DFT results

1L-SnTe in the SnS-type phase, at -2% strain along the armchair axis with the other axis held, relaxed from a polar start / r2SCAN+rVV10 (remark: not checked against measurements) / shortest Sn–Te interatomic distance for Sn with 5 neighbours: 2.90 Å / longest Sn–Te bond distance at the 5-coordinate Sn site: 3.29 Å